First-principles data

ZrSe4 (P-1) / r²SCAN+rVV10 / density 5.45 g/cm³ / energy above competing phases 20 meV/atom / cohesive energy 4.33 eV/atom
Y2Mg2O5 (P-1) / r2SCAN / density 4.54 g/cm³ / energy above competing phases 104 meV/atom / cohesive energy 6.24 eV/atom
AgZrO3 (Im-3) / r2SCAN / density 6.54 g/cm³ / energy above competing phases 94 meV/atom / cohesive energy 5.63 eV/atom / states at Fermi level 0.42 per eV per atom
Li4InO2 (P-3m1) / r2SCAN / density 3.85 g/cm³ / energy above competing phases 19 meV/atom / cohesive energy 3.74 eV/atom / states at Fermi level 0.06 per eV per atom
NaZnSiO3(OH) (P2_12_12_1) / r2SCAN / density 3.27 g/cm³ / energy above competing phases -5 meV/atom / cohesive energy 4.78 eV/atom
CaPb3OSe3 (P4/mmm) / r²SCAN+rVV10 / density 7.30 g/cm³ / energy above competing phases 352 meV/atom / cohesive energy 3.78 eV/atom / states at Fermi level 0.01 per eV per atom
CuGaGeP3 (C222_1) / r²SCAN+rVV10 / density 4.39 g/cm³ / energy above competing phases 57 meV/atom / cohesive energy 3.86 eV/atom / states at Fermi level 0.16 per eV per atom
Cr2In2C (P-3m1) / r2SCAN / density 7.43 g/cm³ / cohesive energy 3.80 eV/atom / states at Fermi level 0.552 per eV per atom
SrP2Se6 (P21) / r2SCAN / density 3.85 g/cm³ / energy above competing phases 56 meV/atom / cohesive energy 3.24 eV/atom
CuMnOSe (P-1) / r²SCAN+rVV10 / density 5.56 g/cm³ / energy above competing phases 68 meV/atom / cohesive energy 4.35 eV/atom / states at Fermi level 0.28 per eV per atom
NiScSbO5 (Cc) / r²SCAN+U / density 5.49 g/cm³
Mg3ScN3 (R-3) / r2SCAN / density 3.11 g/cm³ / cohesive energy 4.44 eV/atom
CoGeS4 (P1), spin polarisation off / r²SCAN+rVV10 / density 3.95 g/cm³ / cohesive energy 3.93 eV/atom / states at Fermi level 0.395 per eV per atom
Bi4O5S (Ccc2) / r²SCAN+rVV10 / density 9.11 g/cm³ / energy above competing phases 20 meV/atom / cohesive energy 3.96 eV/atom
BaCuGaP2 (Cccm) / r2SCAN / density 5.34 g/cm³ / energy above competing phases 12 meV/atom / cohesive energy 3.85 eV/atom
Y2Cu2MgS5 (C2/m) / r²SCAN+rVV10 / density 4.44 g/cm³ / energy above competing phases 42 meV/atom / cohesive energy 5.01 eV/atom
SrCO3 (P-62c) / r2SCAN / density 3.18 g/cm³ / energy above competing phases 100 meV/atom / cohesive energy 5.95 eV/atom [measured: SrCO3 (strontianite, Pnma): density 3.73 g/cm³]
InGeSb (C2/m) / r²SCAN+rVV10 / density 5.65 g/cm³ / energy above competing phases 136 meV/atom / cohesive energy 3.17 eV/atom / states at Fermi level 0.07 per eV per atom
CaCu3Ni2W2O12 (Pn-3) / r²SCAN+U / density 7.25 g/cm³ / energy above competing phases 39 meV/atom
SiAs2Se5 (P-1) / r2SCAN / density 4.08 g/cm³ / energy above competing phases 9 meV/atom / cohesive energy 3.16 eV/atom
Ti5N4 (I4/m) / r2SCAN / density 5.19 g/cm³ / energy above competing phases 13 meV/atom / cohesive energy 6.54 eV/atom / states at Fermi level 0.47 per eV per atom
InTaO2 (P6_3/mmc) / r2SCAN / density 9.66 g/cm³ / energy above competing phases 238 meV/atom / cohesive energy 5.94 eV/atom / states at Fermi level 0.28 per eV per atom
CaTi2Te5 (P4/mmm) / r2SCAN / density 5.51 g/cm³ / energy above competing phases 336 meV/atom / cohesive energy 3.61 eV/atom / states at Fermi level 0.36 per eV per atom
Ca3La2N4 (Cc) / r2SCAN / density 4.30 g/cm³ / energy above competing phases 45 meV/atom / cohesive energy 4.86 eV/atom
CaMg5Bi3 (P-3m1) / r2SCAN / density 5.13 g/cm³ / energy above competing phases 31 meV/atom / cohesive energy 2.39 eV/atom / states at Fermi level 0.07 per eV per atom
Ca3YFe4Sn12 (Pm-3n) / r2SCAN / density 6.76 g/cm³ / energy above competing phases 171 meV/atom / cohesive energy 3.58 eV/atom / states at Fermi level 0.52 per eV per atom
spinel ZnCr2S4 (Fd-3m) / r2SCAN / density 3.95 g/cm³ / energy above competing phases -46 meV/atom / cohesive energy 3.97 eV/atom [measured: density 4.045 g/cm³ (kalininite, spinel, natural mineral with minor Cu, V and Sb, calculated from X-ray cell)]
ordered CuSe0.2S0.8 (C2/m) / r²SCAN+rVV10 / density 5.11 g/cm³ / energy above competing phases 13 meV/atom
Y2Cr3Sn5 (Pmma) / r2SCAN / density 6.84 g/cm³ / energy above competing phases 23 meV/atom / cohesive energy 3.86 eV/atom / states at Fermi level 0.28 per eV per atom
YMn4Al8 (I4/mmm) / r2SCAN / density 4.33 g/cm³ / energy above competing phases -9 meV/atom / cohesive energy 3.89 eV/atom / states at Fermi level 0.30 per eV per atom
Bi3Fe2SbO10 (Pnnm) / r²SCAN+U+rVV10 / density 8.01 g/cm³
LaFeSnO5 (P4/nmm) / r²SCAN+U+rVV10 / density 5.31 g/cm³ / energy above competing phases 233 meV/atom